First-principles data

[MgF(OH)(H2O)4](aq), distorted octahedral, singlet; B3LYP-D4/C-PCM with no outer waters; interatomic distance between bonded magnesium and fluorine atoms 1.898 Å; Mg–OH bond length 2.014 Å; shortest Mg–O(water) distance 2.131 Å; longest Mg–O(H2O) bond 2.272 Å